Computed values

1. rhombohedral Sc₄RhInGa₂(112̄0) surface (R3̄m, #166), 7.1 Å thick film: optPBE-vdW electron work function 4.09 eV